- Gd3Si2S8Cl (space group C2/c): DFT-r2SCAN 5d-projected electron count per Gd site in the occupied bands 1.7, 4f-projected electron count per Gd site in the occupied bands 7.1, VBM-referenced center of mass of the occupied Gd 4f partial DOS -4.50 eV, 3p-projected electron count per Si site in the occupied bands 2.2, 3p-projected electron count per S site in the occupied bands 4.7, VBM-referenced center of mass of the occupied S 3p partial DOS -2.17 eV
- C12H17N3O2S (space group Pc): r2SCAN+rVV10 average atomic basin volume of carbon from Bader analysis 9.5 Å3, average atomic basin volume of hydrogen from Bader analysis 6.1 Å3, average atomic basin volume of oxygen from Bader analysis 16.3 Å3, average atomic basin volume of nitrogen from Bader analysis 13.8 Å3, average atomic basin volume of sulfur from Bader analysis 31.4 Å3
- NiFeScSi2 (space group I-4m2): DFT-r2SCAN atomic volume 13.9 Å3/atom
- AuPdCaSr (space group F-43m): DFT-r2SCAN R at λ = 450 nm 53 %, R at λ = 550 nm 61 %, R at λ = 633 nm 62 %, R at λ = 650 nm 61 %
- Zn8Ni3Ca3 (space group Immm): DFT-r2SCAN atomic volume 17.0 Å3/atom
- PdAgCs2O4 (space group Amm2): DFT-r2SCAN shortest Pd–O bond length 1.98 Å, shortest Ag–O bond length 1.99 Å, shortest Cs–O bond length 2.97 Å
- Ca2YZn4Ge4 (space group Immm): DFT-r2SCAN calcium 3d density of states at the Fermi energy per eV per calcium atom 0.35, yttrium 4d density of states at the Fermi energy per eV per yttrium atom 0.92, zinc 3d density of states at the Fermi energy per eV per zinc atom 0.013, germanium 4s density of states at the Fermi energy per eV per germanium atom 0.015, germanium 4p density of states at the Fermi energy per eV per germanium atom 0.23
- VMgO2 (space group R-3m): r2SCAN+U C11 311 GPa, C12 87.5 GPa, C13 110 GPa, C33 344 GPa, C44 140 GPa, C14 16.7 GPa
- Sr6CaSnB6O18 (space group R-3): r2SCAN shifted to the HSE06 gap energy at which direct absorption first reaches 1 per micrometre 6.35 eV, computed absorption onset energy minus bandgap 0.47 eV, energy at which direct absorption first reaches 10 per micrometre 7.27 eV, direct absorption coefficient at 589 nm 0.00 per μm, ideal solar cell efficiency η (thickness L = 0.5 μm, direct absorption) 0.0 %
- Zr8Pd3In (space group P4/mmm): DFT-r2SCAN 4d-projected electron count per Zr site in the occupied bands 3.0, DOS-weighted average of E − E_F over occupied Zr 4d states -1.71 eV, 4d-projected electron count per Pd site in the occupied bands 9.2, DOS-weighted average of E − E_F over occupied Pd 4d states -3.85 eV, 5s-projected electron count per In site in the occupied bands 1.1, DOS-weighted average of E − E_F over occupied In 5s states -6.17 eV
- SbS8Cl3 (space group P-1), antimony-121 Mössbauer spectra: r2SCAN+rVV10 Sb isomer shift relative to InSb -6.15 mm/s, quadrupole coupling eQV_zz at the Sb site 10.18 mm/s, principal EFG component V_zz at the Sb site -23.2 ×10²¹ V/m², (V_xx − V_yy)/V_zz at the Sb site 0.25
- La2Ni9Sb (space group Cmmm): DFT-r2SCAN ρ × λ (worst axis) 24.6 ×10⁻¹⁶ Ω m², spin polarisation of the current -1 %